vanadium mononitride (space group P-6m2), vacancy-mediated migration of Mo, substitutional on the V site, paired with a V vacancy, chemical potentials limited by the elemental phases or spontaneous vacancy formation, competing compounds neglected; optB86b-vdW on r2SCAN geometries (remark: the same calculation in r2SCAN missed its lab check; diffusion in real samples may be far faster); activation energy of diffusion with equilibrium vacancies (V-rich): 7.30 eV; activation energy of diffusion with equilibrium vacancies (N-rich): 4.56 eV